Simulation summary

formula; system; functional; remark; transition level above valence band of In0.5Ga0.5As (-1/-2) [eV]
C on As's site with added H near the interface of Al2O3 on As-terminated In0.5Ga0.5As(001); 3.8 Å below the upper Al2O3/As-terminated In0.5Ga0.5As(001) interface (interface 1), in the In0.5Ga0.5As; TASK; "one site in one model; a metastable level in HSE06; the same calculation in HSE06 missed its lab check"; 0.81